Calculated properties

* As2SSeI2 (Pmn21): PET-MAD-S 1.6+D3(BJ) (machine-learned potential) atomic volume 28.3 Å³/atom
* ScGaS3, sheet, 2L, parallel orientation, S eclipsing S: LDA (remark: doubtful: the k-mesh, or the interpolation on it, may be too coarse) work function 4.18 eV